ordered NiTe1.5Se0.5 (C2/m, no. 12) | r2SCAN+rVV10 | states at the Fermi level 0.50 per eV per atom
potassium platinum fluoride K6PtF12 (R-3, no. 148) | r2SCAN | states at the Fermi level 0.67 per eV per atom
Y2RhSi3 (Fmmm) | r2SCAN | states at the Fermi level 0.22 per eV per atom
intermetallic Sr3Ir4Zn2 (C2/m, no. 12) | r2SCAN | states at the Fermi level 0.65 per eV per atom
lutetium nickel silicide LuNiSi3 (Cmmm, no. 65) | r2SCAN | states at the Fermi level 0.23 per eV per atom
intermetallic TiNbMn4 (R3m, no. 160) | r2SCAN | states at the Fermi level 0.85 per eV per atom
intermetallic VNi12In3 (P4/mmm, no. 123) | r2SCAN | states at the Fermi level 0.59 per eV per atom
Y3Pd4Sn (Pm) | r2SCAN | states at the Fermi level 0.52 per eV per atom
Hf4SiC2P (P-6m2) | r2SCAN | states at the Fermi level 0.31 per eV per atom
intermetallic PdSn4 (Ccce, no. 68) | r2SCAN | states at the Fermi level 0.32 per eV per atom
strontium palladium copper arsenide Sr2Pd4CuAs3 (P-4m2, no. 115) | r2SCAN | states at the Fermi level 0.48 per eV per atom
AgSb2 (P-3m1) | r2SCAN+rVV10 | states at the Fermi level 0.38 per eV per atom
barium yttrium nickel telluride BaYNiTe3 (C2/m, no. 12) | r2SCAN+rVV10 | states at the Fermi level 0.26 per eV per atom
Sr4AuIn3 (P4/mmm) | r2SCAN | states at the Fermi level 0.54 per eV per atom
Ti2VRu (P4/mmm) | r2SCAN | states at the Fermi level 0.59 per eV per atom
intermetallic MnFe6Co5 (Cmmm, no. 65) | r2SCAN | states at the Fermi level 0.46 per eV per atom
yttrium titanium nitride Y5TiN6 (C2/m, no. 12) | r2SCAN | states at the Fermi level 0.15 per eV per atom
Au14GaGe (Amm2) | r2SCAN | states at the Fermi level 0.25 per eV per atom
strontium rhodium zinc antimonide Sr2Rh4ZnSb3 (P-4m2, no. 115) | r2SCAN | states at the Fermi level 0.66 per eV per atom
intermetallic ScMgCu10 (Pmmm, no. 47) | r2SCAN | states at the Fermi level 0.42 per eV per atom
intermetallic ScMg2Sn2 (Cmcm, no. 63) | r2SCAN | states at the Fermi level 0.34 per eV per atom
intermetallic LaZn2Ga4 (Cmmm, no. 65) | r2SCAN | states at the Fermi level 0.34 per eV per atom
BaNiAl (P213) | r2SCAN | states at the Fermi level 0.73 per eV per atom
calcium nickel phosphide CaNi5P3 (Cmcm, no. 63) | r2SCAN | states at the Fermi level 0.45 per eV per atom
intermetallic Mg4Pd2In5 (P2/m, no. 10) | r2SCAN | states at the Fermi level 0.32 per eV per atom
La2Ga2Sn (P4/mbm) | r2SCAN | states at the Fermi level 0.39 per eV per atom
Y3Zn4Ge4 (Immm) | r2SCAN | states at the Fermi level 0.25 per eV per atom
zirconium sulfide Zr21S8 (I4/m, no. 87) | r2SCAN | states at the Fermi level 0.72 per eV per atom
intermetallic Fe2Co5 (C2/m, no. 12) | r2SCAN | states at the Fermi level 0.70 per eV per atom
YCuAu4Ga2 (R-3m) | r2SCAN | states at the Fermi level 0.32 per eV per atom
intermetallic Pd2Cu2Al3 (R-3m, no. 166) | r2SCAN | states at the Fermi level 0.24 per eV per atom
InSb-IV (Cmcm, no. 63) | r2SCAN+rVV10 | states at the Fermi level 0.32 per eV per atom